With B1WC, we obtain for KNaTa2O6 (Fm-3m) a theoretical smallest direct gap of 3.480 eV.

Calculations on HgPb2S4Zn (P3m1, No. 156) with HISS yield a theoretical smallest direct gap of 1.857 eV and a hole conductivity effective mass (directional harmonic mean) of 0.393 m₀.

With r2SCAN+rVV10, we obtain for Se3Zr (P2_1/m, No. 11) (+3% biaxial strain in (001), no Poisson relaxation) a theoretical smallest direct gap of 1.181 eV.

With HSE, we obtain for LuNbO4 (C2/m) (on the lattice of GaNbO4) a theoretical smallest direct gap of 5.476 eV.

With HSE12, we obtain for Cu2Se4ZnZr (I-42m, No. 121) a theoretical smallest direct gap of 2.152 eV.

Calculations on S7SeW4 (Cm, No. 8) with rev-vdW-DF2 yield a theoretical smallest direct gap of 1.531 eV.

Experiment gives unstrained BaO (NaCl type, Fm-3m) a smallest direct gap of 3.98 eV (single crystal, 2 K, direct gap at X point). Calculations on rock-salt BaO (Fm-3m, No. 225) (applied [001]–[110] shear of +4.5%) with HSE yield a theoretical smallest direct gap of 3.328 eV, an E(ε) − E(0) of 4.814 meV per atom and a shearing stress (τ) of 1.676 GPa.

With HLE17, we obtain for GaIO6Si (P312, No. 149) a theoretical smallest direct gap of 2.056 eV.